DFT results

When a H_{i}-Si_{Hf} pair in monoclinic HfO2 (total spin moment of 0 μB in the +1 charge state and 1 μB in the 0 charge state) is calculated with DFT-HSE06 (remark: one charge is never the lowest (negative U); the host also self-traps holes; such energies were too low in their lab check), the vertical photoluminescence energy for hole capture at charge 0 is 1.60 eV.
We ran RPBE ΔSCF on r2SCAN+rVV10 geometries on an N atom (bonded to 3 C, and to Cu of the surface) of intact adsorbed (3-dimethylaminopropyl)dimethylindium on clean Cu(111) surface (θ = 1.14 nm⁻²) (remark: its lab check passed, but had no case like this; partly dissociated, with a bond stretched by over 18%; at best metastable, as a reacted form is lower) and found that its N 1s binding energy (referenced to the Fermi level, calibrated to one measured line) is 399.58 eV.
We ran rev-vdW-DF2 on the band of the antisymmetric Ir-O stretch of O bonded to C and Ir (mixed with the C-C stretch of CH3 bonded to C; one mode per cell) at the reacting site after the step Si-H* + Ir(acac)3 → Si-Ir(acac)2* + Hacac on Si(100)-(2×1), with one H on each dimer atom (1.2 nm² cell) (remark: the product may have lower forms) and found that its harmonic vibrational wavenumber ν̃ is 457 1/cm.
We ran HSE06 ΔSCF on r2SCAN+rVV10 geometries on a C atom (in CH3O; bonded to 3 H and O) of reacted MeOH (split into CH3O (on C) and H (on C)) on hydrogen-free diamond(100) (2×1) symmetric-dimer surface (θ = 0.99 nm⁻²) (remark: not checked against measurements; other products may be lower) and found that its C 1s core-level shift (CLS) with respect to carbon bonded to 3 H and one O in the free methanol molecule is -0.83 eV.
When the reaction Al(N(CH3)2)2(Cp)* → Al(N(CH3)2)(Cp)* + N(CH3)2* on Al/Cu-terminated θ-CuAl2(101) is calculated with harmonic transition-state theory on rev-vdW-DF2 (remark: this method missed its lab check on barriers), the common logarithm of the rate constant of the back reaction in s⁻¹ per site, at 300 °C and unit coverages is 6.8 and the log10 of the reaction probability per incident gas molecule at 300 °C is 0.0.
We ran DD-PBE0 on r2SCAN geometries on an extra Co atom in amorphous HfAl2O5 (charge 0, mean over cells' lowest sites) (remark: not checked against measurements; a learned potential made the glass; the glass settled further in some cells) and found that its solution energy relative to an isolated Co atom is -1.04 eV.
We ran r2SCAN+rVV10 on Ge(111), with one H on each top Ge atom, after replacing 0.8 H per nm² by Br (1.25 nm² cell) and found that its mean net atomic charge (Bader) of added Br with 1 Ge neighbors is -0.49 e and its mean length of the Br-Ge bonds formed by added Br with Ge coordination number 1 is 2.356 Å.
We ran DFT-HSE06 on Pt_{Ga} in GaP (most stable geometry for each charge state) (remark: the spin is unsure; not checked against measurements) and found that its relaxation volume for q = +1, E_F at the VBM is -1.8 Å3, its ΔV_rel (q = +1, E_F = E_C) is -5.1 Å3, its minimum dE_f/dε over defect orientations for biaxial tensile strain in the (001) plane, q = +1, E_F at the VBM is -54 meV/%, its largest (most positive) strain derivative of the formation energy among defect orientations, (001) biaxial tension, charge state +1, Fermi level at the valence band maximum is 142 meV/%, its rate of change of the formation energy with uniaxial-stress tensile strain along [110], q = +1, Fermi energy at the valence band edge, lowest value over orientations is -26 meV/% and its maximum strain derivative of the defect formation energy over orientations, uniaxial tension along [110], charge state +1, Fermi level at the VBM is 70 meV/%.
When interstitial H in amorphous In-Sn oxide (In:Sn = 9:1) (153-atom sample no. 2) is calculated with HSE06 (relaxed in HSE06) + transition-state theory with r2SCAN prefactors (remark: a learned potential made the glass; the activation energy is too high, to judge by measurements on In-Ga-Zn oxides), the defect diffusivity at 100 °C in charge state +1, as log10(D in cm²/s) is -15.9, the defect diffusivity at 200 °C in charge state +1, as log10(D in cm²/s) is -12.8, the defect diffusivity at 300 °C in charge state +1, as log10(D in cm²/s) is -10.9 and the defect diffusivity at 400 °C in charge state +1, as log10(D in cm²/s) is -9.5.
We ran DFT-HSE06 on Sb_{Al} in normal spinel MgAl2O4 (remark: a charge may not be stable; the host's gap may be too narrow) and found that its (2−/3−) level relative to the valence band maximum is 6.76 eV, its (2−/3−) level's depth below the conduction band minimum is 0.42 eV, its (3−/4−) level relative to the valence band maximum is 6.87 eV and its (3−/4−) level's depth below the conduction band minimum is 0.31 eV.
We ran DFT-PBEsol on the band of the antisymmetric Si-O stretch of OH bonded to Si (mixed with the bend of OH bonded to Si; Si-O stretch of OH bonded to Si; one mode per cell) on a-SiO2 terminated by OH at an areal density of 4.1 nm⁻² (1.5 nm² per periodic cell) (remark: one small patch, and a learned potential made the glass) and found that its average bond length for the stretching mode is 1.611 Å.
We ran ωB97M-V/SMD//B3LYP-D4 on the first intermediate of H2O2-mediated aqueous oxidation of the Ga-P bond in Ga(OH)2(H2O)-PH2, a cluster representing GaP (3 further explicit waters, etchant at 1 mol/L, multistep oxidation; at this point: with the bond whole and a new group other than water on the metal) and found that its Ga(central)–P(leaving) Wiberg index is 0.96, its IAO atomic charge at the Ga centre is 1.09 e and its q_IAO(leaving P) is -0.21 e.
We ran r2SCAN ΔSCF on Sn on Ga's site next to Zn on Ga's site in wurtzite GaN (space group P63mc) (charge 0, atom: Zn with 4 N at 2.00 to 2.04 Å, part of the defect) (remark: such values missed their lab check, which had only other elements) and found that its Zn 2p core-level shift with respect to Zn_Ga in the -1 charge state is 0.47 eV, its Zn 2p initial-state CLS vs. Zn_Ga (q = -1) is 0.49 eV and its final-state relaxation contribution to the Zn 2p BE shift (reference: Zn on the Ga sublattice at charge -1) is -0.02 eV.
We ran r2SCAN-D4//ωB97X-D3(BJ) on the reactant complex of the gas-phase ligand exchange Ti(N(CH3)2)2Cl2 + Al(CH3)3 → Ti(N(CH3)2)2(CH3)Cl + Al(CH3)2Cl (2S+1 = 1) (remark: not checked against measurements) and found that its relative enthalpy at 298 K (vs. separated reactants) is -70.1 kJ/mol.
When an In atom (bonded to 5 O; 3.58 Å from the defect) at interstitial H (charge -1; as H on metal; nearest metals Zn at 1.6 Å, Ga at 1.7 Å, Ga at 3.5 Å, In at 3.5 Å and In at 3.6 Å) in a-InGaZnO (In:Ga:Zn = 1:1:2) is calculated with DFT-r2SCAN (remark: such values missed their lab check, which had only other elements; a learned potential made the glass; usually not the lowest form at this charge), the C_Q (e²qQ/h) of ¹¹⁵In is 202 MHz and the quadrupolar asymmetry parameter η_Q is 0.40.
We ran r2SCAN+rVV10 on rev-vdW-DF2 geometries on an ordered monolayer of the alcohol C18H38O (R-OH → RO* + H*, R = octadecyl, H* on a surface anion) on bare AlN(10-10) (3.24 molecules per nm², 1 per cell) (remark: not checked against measurements) and found that its monolayer formation energy per molecule from the uncoated substrate and the vapor (negative values favorable) is -4.72 eV.
When Fe_{i} in rutile MgF2 (space group P4_2/mnm) is calculated with DD-RSH-CAM (remark: a lower state may be missing; less sure for a partly filled d or f shell; the host's gap may be too wide; the guest may have taken a host atom's site; this method missed its lab check), the (1−/2−) level relative to the valence band maximum is 13.91 eV and the (1−/2−) level's depth below the conduction band minimum is 0.31 eV.
We ran PBEsol (partly with r2SCAN force constants) + T-matrix on Mo_{i} in GaAs (zero net charge) (remark: not checked against measurements; from a small supercell, whose images affect the defect strongly; the force constants are rough) and found that its lowest resonance frequency in phonon scattering from the phase shifts, including broad resonances is 1.6 THz.
When Ag_{Mg} in MgZnSe2 (space group P-4m2) (ordered phase of the alloy) is calculated with DD-RSH-CAM (remark: a lower state may be missing; this method missed its lab check on levels), the ZPL position for electron capture by a center of charge 0 is 2.73 eV, the structural relaxation energy after a defect of charge 0 captures an electron is 0.29 eV, the average vibrational quantum for electron capture by a centre of charge 0 is 28 meV, the Huang–Rhys factor (lower bound) for electron capture in the 0 charge state is 10.4, the classical barrier for nonradiative electron capture in the 0 charge state is 5.08 eV and the E_em (radiative e⁻ capture, initial charge 0) is 2.44 eV.
When the reaction HfH(cyclo[CCHCHCHCH])(NH)* → HfH(cyclo[CCHCHCHCH])* + NH* on Hf/N-terminated HfN(100) is calculated with rev-vdW-DF2 (remark: this method missed its lab check), the activation energy from the adsorbed reactant is 2.30 eV.
When GaSb (space group F-43m) (in shear on (111) along [11-2], other stresses relaxed) is calculated with DFT-r2SCAN, the linear-elastic shear modulus is 28.6 GPa.
We ran PBEsol on HSE06 geometries on a Hf_{Si}-C_{Si} pair in β-Si3N4 (charge -1, spin 1/2, about Cs symmetry, nucleus: C with 3 N at 1.38 to 1.46 Å, part of the defect and with the most spin) and found that its isotropic HFCC for ¹³C is 96.9 MHz, its b(¹³C) (where A∥ = a + 2b) is 64.5 MHz and its net spin within the atom's Voronoi cell is 0.544 electrons.
We ran transition-state theory on r2SCAN+rVV10 on one H2O molecule in GeS2 in the amorphous state (at the limiting aperture of a single model cell, centered 2.97 Å from the closest atom of the undeformed glass, with a nearest contact of 2.76 Å from diffusant H to network S) (remark: not checked against measurements; a learned potential made the glass; may hold only below about 10^3 Pa; what the saddle joins is unconfirmed; the top is approximate, as no saddle converged; uncertain by an order of magnitude or more; a real film may be far more permeable) and found that its log_10 of the 25 °C dilute-gas permeability through that cell, expressed in mol s⁻¹ m⁻¹ Pa⁻¹ is -11.6.
When an added Ir atom in a-Na2Si2O5 (total cell charge -1, mean over cells of the lowest-energy site) is calculated with DFT-r2SCAN (remark: a learned potential made the glass), the q_Bader(Ir) is -0.72 e and the total spin magnetic moment is 0.0 μ_B.